{"formula": "first transition state of H2O2-mediated Sc-O bond cleavage in the Sc2O3 cluster model Sc(OH)F(H2O)-OSc(OH)2(H2O) in water, keeping the O-O bond of H2O2 intact", "case": "3 further explicit waters, etchant at 1 mol/L, a path on which the metal first binds the new group; at this point: Sc-O forms", "xc": "ωB97M-V/SMD//B3LYP-D4", "Sc-O Wiberg bond order (bond to the leaving group)": 0.53, "central Sc atomic charge (IAO) [e]": 1.41, "leaving-oxygen IAO charge [e]": -0.84, "Wiberg bond index of the forming Sc–O bond": 0.09}